Relaxed structures from a DFT study of the Ge vacancy at the 90° Shockley partial in Ge (Fd-3m)

They can include metastable forms and reference structures, such as a clean host or a free molecule. Learned potentials proposed many of the starting structures, and made any amorphous part.

The defect in the dipole's cell (Ge575), relaxed in r2SCAN:
575
Lattice="19.6666 -19.7399 -0.006 21.9507 19.7399 -0.0039 0 0 16.0607" pbc="T T T"
Ge 17.191 -13.552 0.039
Ge 24.104 -13.559 0.041
Ge 19.501 -12.732 0.033
Ge 26.37 -12.688 0.034
Ge 12.459 -10.273 0.026
Ge 19.465 -10.27 -0.006
Ge 14.798 -9.439 -0.005
Ge 7.796 -6.944 0.048
Ge 10.128 -6.037 0.045
Ge 32.105 3.544 0.034
Ge 32.086 6.061 0.024
Ge 34.417 6.965 0.035
Ge 27.421 9.436 -0.001
Ge 22.747 10.276 -0.006
Ge 29.754 10.291 0.022
Ge 15.817 12.716 0.043
Ge 22.707 12.739 0.035
Ge 18.091 13.573 0.042
Ge 25.022 13.554 0.043
Ge 21.934 -16.856 0.093
Ge 17.297 -16.013 0.076
Ge 10.115 -3.514 0.07
Ge 33.19 -3.017 0.083
Ge 5.269 -2.872 0.11
Ge 36.944 2.888 0.081
Ge 9.04 3.032 0.118
Ge 4.537 3.727 0.098
Ge 17.984 16.025 0.095
Ge 24.915 16.02 0.087
Ge 20.259 16.864 0.096
Ge 39.625 -0.412 0.166
Ge 2.573 0.42 0.191
Ge 37.277 0.426 0.212
Ge 4.93 -0.411 0.263
Ge 32.754 -0.633 0.436
Ge 9.483 0.652 0.548
Ge 30.408 -0.619 1.369
Ge 11.862 0.673 1.496
Ge 16.457 -0.406 1.77
Ge 18.823 0.418 1.838
Ge 27.528 -6.172 1.929
Ge 20.794 -3.693 1.916
Ge 27.597 -3.733 1.895
Ge 13.73 -3.621 1.901
Ge 29.897 -2.971 1.882
Ge 16.134 -2.855 1.898
Ge 23.137 -2.856 1.917
Ge 23.523 -0.415 1.883
Ge 25.958 0.383 1.876
Ge 26.134 2.845 1.916
Ge 19.112 2.87 1.896
Ge 12.309 3.054 1.87
Ge 28.538 3.58 1.917
Ge 21.45 3.705 1.91
Ge 14.621 3.766 1.885
Ge 14.677 6.208 1.931
Ge 21.551 6.167 1.947
Ge 16.979 7.009 1.949
Ge 10.119 7.112 1.948
Ge 20.663 -13.56 2.049
Ge 16.007 -12.731 2.04
Ge 22.956 -12.729 2.042
Ge 15.978 -10.259 2.006
Ge 22.918 -10.273 1.999
Ge 29.768 -10.209 1.953
Ge 11.292 -9.414 2.035
Ge 18.307 -9.444 1.997
Ge 25.208 -9.428 1.989
Ge 18.341 -6.978 1.957
Ge 25.23 -6.982 1.952
Ge 32.038 -6.994 2.003
Ge 11.303 -6.905 2.04
Ge 20.673 -6.155 1.953
Ge 13.663 -6.107 1.958
Ge 28.577 6.084 1.966
Ge 30.919 6.93 2.024
Ge 23.885 6.983 1.958
Ge 30.923 9.437 2.029
Ge 16.993 9.456 1.991
Ge 23.911 9.451 1.996
Ge 12.405 10.307 1.984
Ge 19.288 10.289 1.997
Ge 26.243 10.263 2.009
Ge 19.243 12.745 2.042
Ge 26.213 12.742 2.047
Ge 21.539 13.569 2.048
Ge 18.479 -16.846 2.096
Ge 20.77 -16.018 2.092
Ge 13.685 -13.566 2.05
Ge 34.334 -6.215 2.053
Ge 6.585 -6.148 2.063
Ge 34.253 -3.786 2.117
Ge 6.502 -3.671 2.104
Ge 36.492 -2.88 2.105
Ge 8.822 -2.766 2.117
Ge 33.413 2.806 2.065
Ge 5.687 2.898 2.117
Ge 35.721 3.702 2.071
Ge 7.909 3.83 2.114
Ge 7.849 6.263 2.054
Ge 21.428 16.028 2.094
Ge 23.722 16.852 2.103
Ge 1.457 -0.421 2.194
Ge 36.175 -0.425 2.237
Ge 40.721 0.427 2.179
Ge 6.044 0.444 2.294
Ge 33.814 0.366 2.368
Ge 8.426 -0.323 2.485
Ge 12.933 -0.305 3.578
Ge 29.935 0.222 3.668
Ge 19.951 -0.418 3.845
Ge 15.333 0.433 3.753
Ge 22.316 0.417 3.848
Ge 17.285 -3.69 3.911
Ge 24.247 -3.689 3.925
Ge 19.647 -2.87 3.912
Ge 26.583 -2.882 3.93
Ge 12.558 -2.756 3.9
Ge 27.211 -0.484 3.856
Ge 29.798 2.732 3.903
Ge 15.675 2.881 3.882
Ge 22.591 2.873 3.909
Ge 17.996 3.702 3.906
Ge 24.959 3.682 3.916
Ge 11.258 3.939 3.902
Ge 18.094 6.163 3.949
Ge 11.26 6.342 3.941
Ge 13.571 7.056 3.94
Ge 19.497 -12.734 4.05
Ge 26.371 -12.68 4.05
Ge 12.467 -10.261 4.041
Ge 19.464 -10.271 4.01
Ge 26.337 -10.243 4.005
Ge 14.803 -9.434 4.01
Ge 21.775 -9.444 4.002
Ge 28.626 -9.424 3.962
Ge 14.828 -6.952 3.97
Ge 21.81 -6.984 3.965
Ge 28.613 -6.997 3.955
Ge 17.181 -6.156 3.958
Ge 30.875 -6.156 4.006
Ge 24.123 -6.146 3.96
Ge 30.821 -3.685 4.049
Ge 32.11 6.093 4.038
Ge 25.045 6.151 3.957
Ge 27.404 6.935 3.971
Ge 20.407 6.995 3.958
Ge 27.424 9.431 4.011
Ge 13.567 9.481 3.964
Ge 20.433 9.456 3.998
Ge 15.859 10.285 4.003
Ge 22.746 10.277 4.007
Ge 29.756 10.286 4.039
Ge 22.707 12.741 4.049
Ge 21.935 -16.855 4.109
Ge 17.288 -16.017 4.094
Ge 17.185 -13.555 4.056
Ge 24.105 -13.555 4.056
Ge 7.798 -6.947 4.065
Ge 10.129 -6.04 4.061
Ge 10.117 -3.515 4.085
Ge 5.269 -2.87 4.125
Ge 33.084 -2.896 4.095
Ge 36.931 2.886 4.099
Ge 9.04 3.033 4.133
Ge 32.161 3.593 4.05
Ge 4.539 3.73 4.114
Ge 34.433 6.983 4.05
Ge 15.816 12.722 4.052
Ge 18.089 13.577 4.053
Ge 25.021 13.559 4.058
Ge 17.983 16.031 4.103
Ge 24.914 16.024 4.102
Ge 20.257 16.867 4.109
Ge 39.596 -0.412 4.194
Ge 2.574 0.421 4.207
Ge 37.229 0.422 4.248
Ge 32.471 -0.494 4.285
Ge 4.932 -0.409 4.278
Ge 9.486 0.654 4.563
Ge 11.865 0.674 5.51
Ge 16.458 -0.407 5.783
Ge 23.449 -0.42 5.833
Ge 18.825 0.416 5.846
Ge 25.845 0.364 5.782
Ge 20.776 -3.701 5.922
Ge 13.73 -3.623 5.916
Ge 16.134 -2.857 5.912
Ge 23.111 -2.867 5.918
Ge 26.124 2.822 5.899
Ge 19.111 2.869 5.907
Ge 12.31 3.056 5.883
Ge 28.541 3.554 5.897
Ge 21.448 3.703 5.916
Ge 14.622 3.767 5.897
Ge 14.677 6.21 5.94
Ge 15.97 -10.269 6.022
Ge 22.917 -10.273 6.016
Ge 29.768 -10.213 5.963
Ge 18.299 -9.453 6.013
Ge 25.208 -9.426 6.01
Ge 18.331 -6.986 5.972
Ge 25.226 -6.978 5.979
Ge 32.053 -7.04 5.955
Ge 20.662 -6.164 5.965
Ge 27.531 -6.179 5.974
Ge 34.32 -6.185 6.037
Ge 13.662 -6.109 5.974
Ge 27.619 -3.735 5.966
Ge 28.576 6.067 5.968
Ge 21.551 6.166 5.958
Ge 30.917 6.915 6.041
Ge 16.979 7.008 5.961
Ge 23.884 6.984 5.966
Ge 10.118 7.108 5.96
Ge 30.923 9.428 6.048
Ge 16.993 9.455 6
Ge 23.911 9.452 6.008
Ge 12.415 10.272 5.963
Ge 19.286 10.291 6.009
Ge 26.242 10.264 6.018
Ge 18.476 -16.846 6.11
Ge 20.769 -16.018 6.107
Ge 13.67 -13.582 6.069
Ge 20.662 -13.561 6.064
Ge 15.995 -12.743 6.058
Ge 22.956 -12.73 6.058
Ge 11.29 -9.42 6.052
Ge 11.303 -6.909 6.057
Ge 6.585 -6.148 6.077
Ge 6.503 -3.671 6.118
Ge 34.237 -3.74 6.083
Ge 36.482 -2.872 6.104
Ge 8.823 -2.767 6.131
Ge 29.803 -2.661 6.11
Ge 33.381 2.8 6.099
Ge 5.688 2.897 6.133
Ge 35.704 3.682 6.095
Ge 7.91 3.828 6.129
Ge 7.848 6.261 6.068
Ge 19.242 12.748 6.052
Ge 26.213 12.742 6.058
Ge 21.538 13.569 6.061
Ge 21.426 16.027 6.106
Ge 23.719 16.854 6.116
Ge 1.456 -0.421 6.206
Ge 36.002 -0.437 6.219
Ge 40.72 0.427 6.189
Ge 6.045 0.443 6.309
Ge 33.537 0.322 6.352
Ge 8.428 -0.322 6.5
Ge 29.213 -0.093 7.42
Ge 12.934 -0.305 7.592
Ge 26.808 -0.489 7.834
Ge 15.334 0.434 7.766
Ge 29.683 2.535 7.84
Ge 30.905 -3.882 7.94
Ge 17.282 -3.693 7.927
Ge 24.164 -3.727 7.948
Ge 19.644 -2.873 7.927
Ge 26.455 -2.913 7.93
Ge 12.558 -2.756 7.915
Ge 19.948 -0.419 7.856
Ge 22.313 0.417 7.851
Ge 15.675 2.882 7.895
Ge 22.588 2.873 7.916
Ge 17.996 3.701 7.918
Ge 24.956 3.679 7.905
Ge 11.26 3.938 7.916
Ge 19.453 -10.283 8.026
Ge 26.333 -10.255 8.021
Ge 21.762 -9.459 8.019
Ge 14.79 -9.45 8.026
Ge 28.625 -9.45 7.981
Ge 14.821 -6.962 7.986
Ge 21.783 -7.004 7.982
Ge 28.62 -7.03 7.976
Ge 30.92 -6.298 7.96
Ge 17.175 -6.162 7.974
Ge 24.086 -6.173 7.979
Ge 25.043 6.15 7.962
Ge 18.094 6.161 7.96
Ge 11.261 6.342 7.955
Ge 27.399 6.94 7.968
Ge 20.407 6.994 7.969
Ge 13.573 7.055 7.951
Ge 27.421 9.435 8.018
Ge 13.568 9.48 7.97
Ge 20.432 9.456 8.01
Ge 15.857 10.293 8.005
Ge 22.745 10.277 8.019
Ge 15.809 12.734 8.042
Ge 21.933 -16.857 8.123
Ge 17.281 -16.025 8.109
Ge 17.179 -13.563 8.071
Ge 24.102 -13.56 8.072
Ge 19.49 -12.743 8.065
Ge 26.369 -12.69 8.066
Ge 12.451 -10.287 8.058
Ge 7.797 -6.947 8.08
Ge 10.128 -6.04 8.076
Ge 10.117 -3.516 8.1
Ge 33.135 -2.996 8.14
Ge 5.269 -2.871 8.138
Ge 36.922 2.879 8.113
Ge 9.042 3.032 8.148
Ge 32.072 3.49 8.068
Ge 4.537 3.726 8.129
Ge 32.068 6.029 8.061
Ge 34.403 6.943 8.068
Ge 29.754 10.286 8.053
Ge 22.706 12.741 8.061
Ge 18.085 13.579 8.061
Ge 25.02 13.559 8.07
Ge 17.976 16.033 8.109
Ge 24.914 16.023 8.114
Ge 20.25 16.867 8.114
Ge 39.558 -0.416 8.175
Ge 2.574 0.42 8.219
Ge 37.17 0.408 8.209
Ge 4.932 -0.41 8.291
Ge 32.63 -0.62 8.526
Ge 9.489 0.653 8.579
Ge 30.266 -0.691 9.508
Ge 11.869 0.673 9.526
Ge 16.457 -0.405 9.799
Ge 25.729 0.404 9.842
Ge 27.579 -3.753 9.927
Ge 20.757 -3.704 9.949
Ge 13.729 -3.624 9.931
Ge 16.132 -2.856 9.928
Ge 23.084 -2.867 9.948
Ge 23.381 -0.416 9.88
Ge 18.823 0.417 9.861
Ge 26.085 2.846 9.919
Ge 19.11 2.87 9.922
Ge 12.312 3.056 9.899
Ge 28.506 3.54 9.862
Ge 21.447 3.704 9.928
Ge 14.625 3.767 9.912
Ge 15.968 -10.271 10.038
Ge 22.91 -10.282 10.031
Ge 29.773 -10.225 9.983
Ge 18.296 -9.455 10.028
Ge 25.201 -9.44 10.025
Ge 32.074 -7.067 9.975
Ge 18.326 -6.989 9.989
Ge 25.217 -6.997 9.988
Ge 20.653 -6.166 9.984
Ge 27.515 -6.19 9.976
Ge 13.659 -6.112 9.989
Ge 29.902 -3.063 9.97
Ge 28.562 6.06 9.952
Ge 14.678 6.209 9.954
Ge 21.548 6.167 9.971
Ge 16.98 7.009 9.972
Ge 23.882 6.983 9.975
Ge 10.12 7.1 9.977
Ge 16.992 9.458 10.007
Ge 23.908 9.451 10.02
Ge 12.423 10.253 9.979
Ge 19.287 10.288 10.022
Ge 26.239 10.266 10.028
Ge 18.473 -16.851 10.122
Ge 20.765 -16.023 10.121
Ge 13.669 -13.585 10.084
Ge 20.658 -13.566 10.079
Ge 15.994 -12.744 10.073
Ge 22.951 -12.737 10.073
Ge 11.285 -9.426 10.066
Ge 11.3 -6.912 10.071
Ge 34.348 -6.232 10.066
Ge 6.583 -6.148 10.092
Ge 34.286 -3.802 10.119
Ge 6.501 -3.671 10.133
Ge 36.509 -2.881 10.13
Ge 8.822 -2.767 10.147
Ge 33.381 2.781 10.112
Ge 5.687 2.895 10.147
Ge 35.699 3.682 10.111
Ge 7.91 3.824 10.143
Ge 7.849 6.256 10.084
Ge 30.903 6.905 10.054
Ge 30.917 9.422 10.06
Ge 19.24 12.745 10.063
Ge 26.21 12.744 10.071
Ge 21.536 13.568 10.073
Ge 21.424 16.027 10.115
Ge 23.718 16.851 10.127
Ge 1.442 -0.425 10.207
Ge 40.697 0.42 10.181
Ge 36.129 -0.431 10.282
Ge 6.045 0.442 10.323
Ge 33.749 0.336 10.441
Ge 8.428 -0.323 10.514
Ge 12.939 -0.304 11.611
Ge 29.248 0.31 11.588
Ge 26.865 -0.432 11.808
Ge 15.343 0.437 11.789
Ge 17.274 -3.694 11.946
Ge 26.531 -2.879 11.929
Ge 12.56 -2.755 11.931
Ge 19.925 -0.418 11.886
Ge 22.274 0.426 11.892
Ge 29.651 2.755 11.905
Ge 15.676 2.888 11.916
Ge 22.573 2.878 11.937
Ge 18 3.703 11.937
Ge 24.936 3.696 11.934
Ge 11.26 3.935 11.933
Ge 19.459 -10.275 12.04
Ge 26.334 -10.262 12.035
Ge 14.792 -9.446 12.041
Ge 21.77 -9.449 12.033
Ge 28.623 -9.45 11.992
Ge 14.82 -6.961 12.002
Ge 21.798 -6.989 11.995
Ge 28.623 -7.033 11.979
Ge 30.939 -6.338 11.989
Ge 17.172 -6.161 11.991
Ge 24.107 -6.152 11.989
Ge 30.951 -3.944 11.982
Ge 24.212 -3.694 11.95
Ge 19.632 -2.872 11.95
Ge 18.093 6.165 11.978
Ge 25.035 6.161 11.98
Ge 11.263 6.337 11.973
Ge 27.394 6.94 11.972
Ge 13.575 7.049 11.969
Ge 20.409 6.991 11.988
Ge 27.419 9.434 12.024
Ge 13.573 9.47 11.991
Ge 20.43 9.454 12.028
Ge 15.867 10.272 12.027
Ge 22.745 10.273 12.036
Ge 21.932 -16.86 12.136
Ge 17.289 -16.018 12.123
Ge 17.185 -13.557 12.085
Ge 24.102 -13.563 12.087
Ge 19.496 -12.737 12.08
Ge 26.368 -12.694 12.081
Ge 12.454 -10.281 12.073
Ge 7.796 -6.947 12.093
Ge 10.128 -6.04 12.091
Ge 10.117 -3.515 12.115
Ge 33.166 -3.022 12.145
Ge 36.934 2.882 12.129
Ge 32.09 3.522 12.085
Ge 4.536 3.724 12.143
Ge 32.077 6.045 12.075
Ge 34.408 6.954 12.082
Ge 29.752 10.286 12.066
Ge 15.831 12.704 12.07
Ge 22.702 12.738 12.077
Ge 18.098 13.571 12.081
Ge 25.017 13.555 12.086
Ge 17.999 16.024 12.13
Ge 24.909 16.02 12.13
Ge 20.268 16.864 12.135
Ge 5.265 -2.872 12.153
Ge 39.614 -0.414 12.211
Ge 2.564 0.416 12.225
Ge 9.041 3.03 12.163
Ge 4.925 -0.412 12.3
Ge 37.261 0.421 12.259
Ge 32.712 -0.639 12.525
Ge 9.488 0.652 12.593
Ge 30.348 -0.665 13.494
Ge 11.866 0.673 13.542
Ge 16.465 -0.405 13.827
Ge 25.764 0.42 13.84
Ge 27.591 -3.748 13.942
Ge 13.73 -3.622 13.949
Ge 29.903 -3.032 13.948
Ge 16.134 -2.854 13.949
Ge 23.407 -0.407 13.889
Ge 18.834 0.418 13.9
Ge 19.112 2.872 13.945
Ge 26.088 2.868 13.937
Ge 12.311 3.055 13.916
Ge 28.486 3.644 13.922
Ge 14.621 3.775 13.933
Ge 22.916 -10.276 14.045
Ge 29.773 -10.225 13.996
Ge 18.3 -9.45 14.042
Ge 25.205 -9.434 14.036
Ge 32.085 -7.09 14.005
Ge 18.332 -6.984 14.003
Ge 25.226 -6.989 13.999
Ge 20.662 -6.16 13.997
Ge 27.526 -6.186 13.981
Ge 13.662 -6.108 14.005
Ge 20.774 -3.698 13.958
Ge 23.107 -2.859 13.953
Ge 21.451 3.701 13.959
Ge 28.551 6.123 13.987
Ge 14.673 6.22 13.982
Ge 21.551 6.165 13.994
Ge 16.979 7.008 13.995
Ge 23.886 6.98 14.003
Ge 10.118 7.101 13.992
Ge 23.91 9.449 14.041
Ge 16.992 9.454 14.037
Ge 12.429 10.24 14.007
Ge 19.287 10.287 14.043
Ge 26.244 10.254 14.048
Ge 18.482 -16.847 14.138
Ge 20.772 -16.018 14.136
Ge 13.675 -13.58 14.098
Ge 20.663 -13.561 14.093
Ge 15.999 -12.74 14.087
Ge 22.955 -12.732 14.087
Ge 15.972 -10.266 14.052
Ge 11.289 -9.417 14.081
Ge 11.302 -6.907 14.087
Ge 34.357 -6.247 14.08
Ge 6.582 -6.148 14.106
Ge 34.305 -3.819 14.131
Ge 6.5 -3.671 14.147
Ge 36.522 -2.883 14.141
Ge 33.392 2.784 14.125
Ge 35.708 3.686 14.123
Ge 7.848 6.254 14.1
Ge 30.909 6.925 14.069
Ge 30.921 9.434 14.075
Ge 19.242 12.743 14.087
Ge 26.212 12.736 14.088
Ge 21.538 13.566 14.094
Ge 21.426 16.024 14.14
Ge 23.72 16.85 14.149
Ge 8.82 -2.767 14.161
Ge 1.464 -0.424 14.233
Ge 40.735 0.427 14.212
Ge 5.685 2.893 14.162
Ge 7.908 3.823 14.159
Ge 36.162 -0.428 14.291
Ge 6.038 0.44 14.336
Ge 33.789 0.338 14.443
Ge 8.423 -0.323 14.527
Ge 29.291 0.352 15.546
Ge 12.932 -0.305 15.625
Ge 26.914 -0.418 15.808
Ge 15.331 0.436 15.801
Ge 26.544 -2.863 15.939
Ge 12.556 -2.755 15.946
Ge 19.975 -0.417 15.917
Ge 22.354 0.418 15.938
Ge 29.669 2.784 15.912
Ge 15.675 2.884 15.929
Ge 11.259 3.939 15.949
Ge 26.337 -10.254 16.048
Ge 21.775 -9.443 16.047
Ge 28.626 -9.44 16.004
Ge 14.827 -6.955 16.017
Ge 21.806 -6.982 16.008
Ge 28.628 -7.022 15.992
Ge 30.938 -6.305 15.997
Ge 17.181 -6.156 16.006
Ge 24.116 -6.144 16
Ge 30.961 -3.905 15.98
Ge 17.289 -3.689 15.962
Ge 24.225 -3.684 15.961
Ge 19.655 -2.868 15.967
Ge 22.594 2.875 15.965
Ge 17.996 3.704 15.955
Ge 24.96 3.68 15.974
Ge 18.094 6.164 15.996
Ge 25.046 6.152 16.01
Ge 11.26 6.342 15.99
Ge 27.401 6.944 16.021
Ge 20.408 6.994 16.005
Ge 13.568 7.066 16.001
Ge 13.561 9.494 16.035
Ge 20.433 9.455 16.045
Ge 15.86 10.282 16.053
